Computed values

single In adatom on TiN(111) with 1 ML of F occupying the sites of the next N layer, unreacted with the surface; RPBE (remark: the same calculation in r2SCAN+rVV10 missed its lab check; an idealized termination); Eb = E_slab + E_atom − E_slab+atom: 0.74 eV